Calculated properties

- Hg2CdTe2S (Cmc2_1): r2SCAN+rVV10, from the elastic constants vL (polycrystal) 3.06 km/s, shear-wave speed in the polycrystal 1.38 km/s, θD from the elastic constants Cij 146 K